{"compound": "Mg2TaO4", "space_group": "No. 1", "system": "spin polarisation off", "method": "r2SCAN", "mean atomic volume [Å³ per atom]": 11}
{"compound": "AgNbO3", "space_group": "No. 148", "method": "r2SCAN", "magnetic moment per atom [Bohr magnetons per atom]": 0.0}
{"compound": "MgMn6O12", "space_group": "No. 9", "method": "r²SCAN+U", "maximum magnetic moment on an individual atom [μB]": 3.24, "magnetization [T]": 0.00, "magnetic energy difference ΔE = E_other − EFM (lowest-energy other order) [meV per magnetic atom]": -18}
{"compound": "ScMnInBi3", "space_group": "C2/m", "method": "r²SCAN+rVV10", "crystallographic density Dx [g/cm3]": 8.33, "energy above the convex hull of competing phases [meV/atom]": 187, "cohesive energy of the solid [eV atom⁻¹]": 3.12, "electronic density of states at the Fermi level N(EF) [per eV per atom]": 0.51}